- ordered VI0.5Br1.5 (C2/m): r2SCAN+U+rVV10 hole density-of-states effective mass 5.9 m_e, valence-band effective DOS at 300 K 3.6e+20 cm⁻³, VB1–VB2 splitting in the spin channel of the VBM 0.03 eV